First-principles data

* triclinic AlMn4Cu7PbGe3Se16 [P1, #1]: r2SCAN density 5.33 g/cm³, energy above competing phases 50 meV/atom, cohesive energy 3.58 eV/atom